Computed values

Task: estimate the DFT-r2SCAN result for NaLiTiN2 [C2/m].
Answer: mean electron mass 1.50 electron masses

Task: estimate the r2SCAN+U result for orthorhombic lithium cobalt fluoride (Li4CoF6) [#63].
Answer: mean electron mass 44.00 electron masses